DFT results

When the NbRh2Zn (100) surface in I4/mmm (6.1 Å film) is calculated with optB88-vdW, the electronic DOS in a window of about ±0.2 eV centered on the Fermi energy is 1.033 states/eV per atom.
When BaMgAu in P4/nmm is calculated with PBEsol, the electronic DOS in a window of about ±0.2 eV centered on the Fermi energy is 0.736 states/eV per atom, the Hill shear modulus is 10.51 GPa, the Young's modulus (Voigt–Reuss–Hill average) is 27.73 GPa, the C11 is 51.77 GPa, the C12 is 26.90 GPa and the C13 is 22.32 GPa.
We ran r2SCAN+SOC on HfPdCu in I4mm and found that its electronic DOS in a window of about ±0.2 eV centered on the Fermi energy is 0.357 states/eV per atom and its average Fermi velocity is 5.342 10⁵ m/s.
We ran PBEsol on the Sc2RhZn (110) surface in Fm-3m (4.6 Å film) and found that its electronic DOS in a window of about ±0.2 eV centered on the Fermi energy is 1.088 states/eV per atom.
When Zr2AlC in R-3m is calculated with vdW-DF-cx, the electronic DOS in a window of about ±0.2 eV centered on the Fermi energy is 0.359 states/eV per atom and the average Fermi velocity is 4.520 10⁵ m/s.
We ran r2SCAN on the (10-10) surface of MoNiAs in P-62m (15.5 Å film) and found that its electronic DOS in a window of about ±0.2 eV centered on the Fermi energy is 0.699 states/eV per atom.
We ran HSE06 on the (100) surface of RuPt4Pd3 in I4/mmm (9.7 Å film) and found that its electronic DOS in a window of about ±0.2 eV centered on the Fermi energy is 0.911 states/eV per atom.
When LaRh2P2 in P4/nmm is calculated with vdW-DF3-opt2, the electronic DOS in a window of about ±0.2 eV centered on the Fermi energy is 0.585 states/eV per atom.